With r²SCAN, we obtain for Ta2Pd (P4/nmm) a cell parameter a of 3.287 Å, a length of lattice vector c of 9.391 Å, a crystallographic density Dx of 15.33 g/cm^3 and a mean nearest-neighbour (NN) spacing of 2.750 Å.

With PBEsol, we obtain for NaLaTe₂ (P-3m1, trigonal) (remark: without LO-TO splitting) a highest phonon wavenumber at q = 0 (without LO–TO splitting) of 178 cm⁻¹.

With TM, we obtain for Mg₂AgAu₄ (I4/mmm, tetragonal) a formation energy from the elements of -0.23 eV/atom.

Calculations on RbLi₂BiBr₃Cl₃ (P1, triclinic) (-0.5% biaxial strain in the (100) plane) with PBEsol yield a low-frequency dielectric constant of 9.1.

Calculations on CsNdO₂ (R-3m, rhombohedral) (at 2 GPa) with r²SCAN (remark: without LO-TO splitting) yield a highest phonon wavenumber at q = 0 (without LO–TO splitting) of 443 cm⁻¹.

With r²SCAN, we obtain for Ca₂MgSbBi (Cmc2₁, orthorhombic) a cell volume per atom of 30.6 Å^3/atom.

With HSE06, we obtain for ZnZr₃ (Pmmn, orthorhombic) (remark: doubtful: it includes the strain energy of another functional's geometry) a formation energy from the elements of -0.06 eV/atom.

Calculations on Er₂BiO₂ (I4/mmm, tetragonal) (on the lattice of La2BiO2) with HSE06 yield a net magnetization of 1.19 μB/atom.

Calculations on V₅Al (Cmmm, orthorhombic) (at 20 GPa) with r²SCAN yield a mean density of states in a window of roughly ±0.2 eV centred on EF of 0.867 states/eV per atom.

With r²SCAN, we obtain for Cr₂Co (Fd-3m, cubic) (-1.5% biaxial strain in the (111) plane) a wavenumber of the lowest-lying optical phonon at the Brillouin zone centre (negative if imaginary) of 137.2 cm⁻¹.

Calculations on PtAl₅ (C2/m, monoclinic) with optB86b-vdW yield a mean density of states in a window of roughly ±0.2 eV centred on EF of 0.335 states/eV per atom.

Calculations on NbCu3 (P4/mmm) with LDA yield a theoretical band gap Eg of 0.00 eV.

Calculations on fluorite-type CoSi₂ (Fm-3m, cubic) (+2% biaxial strain in the (110) plane) with HSE06 yield a mean density of states in a window of roughly ±0.2 eV centred on EF of 0.273 states/eV per atom and a mean magnitude of the group velocity on the Fermi surface of 9.267 10⁵ m/s.

Calculations on CuGeP₂ (I-42d, tetragonal) (-1% biaxial strain in the (001) plane) with HSE06 yield a cell volume per atom of 18.6 Å^3/atom.

Calculations on InAl₃P₃As (Amm2, orthorhombic) with LDA yield a theoretical lowest direct band-gap energy E_dir of 1.060 eV.

With HSE06, we obtain for NaRbSeO4 (I-4) a cell volume per atom of 22.2 Å^3/atom.